Calculated properties

r²SCAN+rVV10+SOC run on Sn2AgBr5 (C2/c, No. 15) finished: calculated band gap = 2.50 eV
DFT-HSE06 run on SnLaAl (I4/mmm, No. 139) finished: calculated band gap = 0.00 eV